Calculated properties

A15 Ta3Au (space group Pm-3n, cubic), +1% biaxial strain in the (001) plane, other dimensions held
functional: TM
electronic DOS in a window of about ±0.2 eV centered on the Fermi energy: 1.479 states/eV per atom
E(ε) − E(0): 5.459 meV per atom
average in-plane stress (σxx + σyy)/2 (tensile > 0): 5.093 GPa

cubic TiRuNiAl (space group F-43m, cubic), on the lattice of HfRuNiAl
functional: DFT-LDA
electronic DOS in a window of about ±0.2 eV centered on the Fermi energy: 0.780 states/eV per atom
mean magnitude of the group velocity on the Fermi surface: 3.194 10⁵ m/s
largest on-site spin moment: 0.000 μ_B

trigonal HfPt2Se4Te2 (space group P-3m1, trigonal), on the lattice of TiPt2Se4Te2
functional: r2SCAN+SOC
remark: doubtful
electronic DOS in a window of about ±0.2 eV centered on the Fermi energy: 0.271 states/eV per atom

trigonal TaBrCl (space group P3m1, trigonal)
functional: DFT-LDA
electronic DOS in a window of about ±0.2 eV centered on the Fermi energy: 0.396 states/eV per atom
mean magnitude of the group velocity on the Fermi surface: 5.549 10⁵ m/s
polycrystalline shear modulus in the Voigt-Reuss-Hill approximation: 13.69 GPa
Young's modulus (Voigt–Reuss–Hill average): 37.87 GPa
C11: 154.3 GPa
C12: 94.06 GPa

Zr2RuIn (space group P4/mmm), at 8 GPa
functional: TM
electronic DOS in a window of about ±0.2 eV centered on the Fermi energy: 0.763 states/eV per atom
mean magnitude of the group velocity on the Fermi surface: 2.877 10⁵ m/s

TiTaNbAl (space group F-43m)
functional: DFT-LDA
electronic DOS in a window of about ±0.2 eV centered on the Fermi energy: 0.884 states/eV per atom
mean magnitude of the group velocity on the Fermi surface: 2.981 10⁵ m/s
polycrystalline shear modulus in the Voigt-Reuss-Hill approximation: 47.75 GPa
Young's modulus (Voigt–Reuss–Hill average): 131.0 GPa
C11: 208.8 GPa
C12: 150.4 GPa

orthorhombic SrCuZn2Sn (space group Imm2, orthorhombic)
functional: DFT (PBEsol)
electronic DOS in a window of about ±0.2 eV centered on the Fermi energy: 0.459 states/eV per atom
polycrystalline shear modulus in the Voigt-Reuss-Hill approximation: 30.63 GPa
Young's modulus (Voigt–Reuss–Hill average): 78.95 GPa
direction-averaged ωp: 5.653 eV
product of resistivity and electron mean free path, averaged over directions: 11.91 10⁻¹⁶ Ω m²
Poisson's ratio (Voigt–Reuss–Hill average): 0.289

rhombohedral Hf2Mn3Fe (space group R-3m, rhombohedral), -1% uniaxial strain along [0001]
functional: OFR2
electronic DOS in a window of about ±0.2 eV centered on the Fermi energy: 0.801 states/eV per atom
near-EF spin polarization: 31.11 %
largest on-site spin moment: 1.663 μ_B

rhombohedral Sr3CuAg2As3 (space group R32, rhombohedral)
functional: r2SCAN meta-GGA
electronic DOS in a window of about ±0.2 eV centered on the Fermi energy: 0.131 states/eV per atom

cubic Mn2CoSn (space group F-43m, cubic), -2% biaxial strain in the (111) plane
functional: SCAN
electronic DOS in a window of about ±0.2 eV centered on the Fermi energy: 0.423 states/eV per atom
mean magnitude of the group velocity on the Fermi surface: 4.634 10⁵ m/s

trigonal Ti3TaAl2N2 (space group P3m1, trigonal)
functional: r2SCAN+SOC
electronic DOS in a window of about ±0.2 eV centered on the Fermi energy: 0.408 states/eV per atom

tetragonal Ir2Pt (space group I4/mmm, tetragonal)
functional: OFR2
electronic DOS in a window of about ±0.2 eV centered on the Fermi energy: 1.232 states/eV per atom
mean magnitude of the group velocity on the Fermi surface: 4.810 10⁵ m/s